First-principles data

Crystal, Space group, Theory, Result
MgB2C2, Pnnm, HSE06, calculated min. direct gap 2.62 eV
monoclinic WY₂O₆, -, HSE06, calculated min. direct gap 4.90 eV; bandgap calculated with spin–orbit coupling (SOC) 4.81 eV